r²SCAN run on Ba2Pd2Al (space group No. 43) finished: real permittivity ε′ at 633 nm = -4.7, imaginary part of the dielectric function at 633 nm = 11